Compound; Space group; System; Theory; Remark; Result
4H-SiC; P6₃mc, No. 186; point defect Hg_Si, 4H polytype, charge -2, on the Si site with 4 C at 1.89 to 1.90 Å, atom: C with 3 Si at 1.80 to 1.81 Å and 1 Hg at 2.18 Å, 2.2 Å from the defect; HSE06 ΔSCF on r2SCAN geometries; such values missed their lab check; "C 1s XPS chemical shift vs. the equivalent site in the defect-free crystal -1.76 eV; C 1s XPS chemical shift vs. the mean of all carbon sites in the defect-free crystal -1.73 eV"
Fe-doped 2H-WS₂ (P63/mmc) with 4.17% of W sites substituted (7.7×10²⁰ cm⁻³); -; bulk layered crystal, periodic array of neutral dopants, at the pristine r2SCAN+rVV10 lattice, dopant on a -6m2 site, spin-orbit coupling not included; r2SCAN on r2SCAN+rVV10 geometries; "not checked against measurements; another form is close in energy, and other methods may prefer it"; "doping-induced shift of the lowest majority-spin CBM sublevel 0.052 eV; fraction of the majority-spin conduction-band-edge spectral weight in the lowest of its split levels 64 %; change in energy on doping of the second-lowest component of the split majority-spin conduction band edge 0.234 eV; spectral weight of the second-lowest level into which the conduction band edge splits, majority spin 23 %"
hydroxylated α-Al2O3(0001), with 15.3 bridging OH per nm²; -; "Co atom (in a molecule with no bond to the surface; bonded to 5 C and Co; one of 2 alike) of intact adsorbed dicobalt hexacarbonyl tert-butylacetylene, coverage 0.73 per nm²"; PBEsol ΔSCF on r2SCAN+rVV10 geometries; "its lab check passed, but had no case like this; its calibration, in a metal, may not carry over; less sure for a transition metal in a compound"; Co 2p3/2 core-level binding energy (CLBE, from the surface's pre-adsorption vacuum level, aligned to one measured peak) 785.92 eV
monoclinic ZrO₂; -; point defect Ag_Zr, μ_tot(q = +1) = 0 μB, μ_tot(q = 0) = 1 μB; HSE06; "the same atoms are lower as another defect; the spin is unsure; one charge is never the lowest (negative U); the host also self-traps holes; such energies were too low in their lab check"; vertical photoionisation energy for hole release from charge state +1 3.00 eV
BaF₂(111) surface; -; reaction Ba* + F* + H(Me2amd)(g) → Ba(Me2amd)* + HF(g) (Me2amd = N,N'-dimethylacetamidinate) at a top Ba atom (originally bonded to 7 F), 1.48 nm² slab cell; RPBE//r2SCAN+rVV10; not checked against measurements; ligand-uptake reaction energy 2.02 eV
amorphous In-Ga-Zn oxide (In:Ga:Zn = 1:4:1); -; "O atom (neighbours Ga at 1.91 Å (which has 5 O), Ga at 2.02 Å (4 O), In at 2.32 Å (6 O), In at 2.35 Å (6 O); 1.75 Å from the defect) at an O vacancy (charge +2; the missing O was bonded to 3 Ga; nearest metals Ga at 1.6 Å, Ga at 2.3 Å, Ga at 3.0 Å, Ga at 3.2 Å and Ga at 3.3 Å), 1 eV broadening, energy scale calibrated to ZnO's measured peak"; LAK with a full core hole on r2SCAN geometries; "such values missed their lab check; a learned potential made the glass; includes a lasting rearrangement of the glass"; "rising-edge energy at 0.25 Mb in the O K-edge absorption spectrum 531.66 eV; center of mass of the O K-edge XAS spectrum between 528 and 548 eV 538.57 eV; O K-edge XAS peak position (1st of 5 peaks) 533.0 eV; O K-edge photoabsorption peak location (no. 2 of 5) 534.9 eV; O K-edge XANES peak position (peak 3 of 5) 536.9 eV; O K-edge XAS peak position (4th of 5 peaks) 540.1 eV"
cubic Y₂O₃; Ia3̄, No. 206; Si_Y–F_O complex, charge 0, on the Y site with 6 O at 2.25 to 2.33 Å, atom: F with 3 Y at 2.25 to 2.38 Å and 2 O at 2.82 to 2.83 Å, part of the defect; HSE06 ΔSCF on r2SCAN geometries; such values missed their lab check, which had only other elements; F 1s BE shift referenced to the fluorine-on-oxygen defect with charge +1 -1.01 eV
two-layer SnSSe on ZrS₂ heterostructure in the AbC AcB stacking, with Se-Sn-S sequence from the bottom in the top layer; -; stacking listed bottom to top, anions in uppercase, layers strained to a common in-plane lattice constant; rev-vdW-DF2; not checked against measurements; "valence band edge Ev relative to the vacuum above the top surface -6.355 eV; CBM vs. vacuum (top surface) -5.676 eV"